Simulation summary

formula, symmetry, theory, remark, result
Cs4Tl3InI8, P-3m1, DFT (PBE), -, alloy formation enthalpy from the P-3m1 parent compounds CsTlI2 and CsInI2 0.051 meV/atom; Hill-averaged shear modulus G_H 4.36 GPa; Hill Young's modulus E_H 11.68 GPa; second-order elastic constant C11 15.11 GPa; second-order elastic constant C12 10.40 GPa; second-order elastic constant C13 9.47 GPa
Cs2TlInI4, P2/m, DFT (PBEsol), doubtful: it includes the strain energy of another functional's geometry, alloy formation enthalpy from the P-3m1 parent compounds CsTlI2 and CsInI2 0.093 meV/atom